With HSE06, we obtain for a neutral rhodium interstitial (Rh_i) in Rh3TiZr2 in Immm (36-atom supercell) a density of states N(E) averaged over approximately E_F ± 0.4 eV of 0.408 states/eV per atom.

With HSE06, we obtain for Zn2Hg2S3Se in Cm an E_f of -0.58 eV per atom.

With LDA, we obtain for sulfur replacing oxygen (S_O) in Al2CO in I-42d (1 of 8 replaced) a theoretical maximum gap around the Fermi energy of 1.259 eV and a theoretical highest occupied to lowest unoccupied eigenvalue gap of 1.259 eV.

With r²SCAN+rVV10, we obtain for the (0001) surface of TiZn6 in R-3m (6.9 Å film) a workfunction of 4.10 eV.

Calculations on niobium replacing zirconium (Nb_Zr) in Au6TiZr in C2/m (1 of 4 replaced) with PET-OMAD-S (machine-learned potential) yield a ΔE_sub of 1.62 eV.

With vdW-DF2, we obtain for Ni2Co5Rh in Pmmn a net magnetization of 1.32 μ_B/atom.

Calculations on a thin (100)-oriented layer of GaScY (≈8-Å-thick layer, indices in the ordered crystal's lattice basis) with LDA yield a density of states N(E) averaged over approximately E_F ± 0.2 eV of 1.071 states/eV per atom.

With r2SCAN, we obtain for a neutral magnesium vacancy (V_Mg) in Zn2RhIr2Y3Mg in Amm2 (36-atom simulation cell, with respect to the elemental phases) a formation energy E_f of 1.61 eV.

Calculations on ZrPtSe4 in C2/m with LDA yield a theoretical band gap of 0.38 eV.

Calculations on hafnium replacing titanium (Hf_Ti) in AlCr2Ti2C3 MAX phase (x_Hf = 25%) with PBEsol yield an a-axis lattice constant of 2.976 Å, a lattice parameter c of 22.65 Å, a mean dopant-site bond length (CN = 6) of 2.242 Å and a relative change in volume per atom of 3.520 %.

With PBEsol, we obtain for a neutral Sb-on-Cu antisite in EuCuSb in P63/mmc (24-atom cell) (remark: doubtful: the average over energy may be far from the value at the Fermi level itself, and can even change the other way) a density of states N(E) averaged over approximately E_F ± 0.4 eV of 2.122 states/eV per atom and a spin polarization near E_F of 91.13 %.

Calculations on a (010)-oriented TaZrCrC3 surface in Imm2 (8.9 Å thick) with r2SCAN yield a specific surface energy of 1.58 J/m².

With SevenNet-0 (machine-learned potential), we obtain for a neutral cesium vacancy (V_Cs) (10-fold site) in Cs3GeF7 in P4/mbm (44-atom simulation cell, with respect to the elemental phases) a formation energy E_f of 4.06 eV.

Calculations on a (101)-oriented ZnHf4Mg surface in P4/mmm (12.2 Å thick) with r²SCAN+rVV10 yield a workfunction of 3.42 eV.

Calculations on a (11-20)-oriented NbCaB4 surface in P6/mmm (4.6 Å thick) with SOGGA yield a workfunction of 3.59 eV.

With SevenNet-l3i5 (machine-learned potential), we obtain for oxygen replacing nitrogen (O_N) (next to 2 Ga and 2 In) in AlGa2In3N6 in P2 (1 of 12 replaced) a ΔE_sub of -2.06 eV.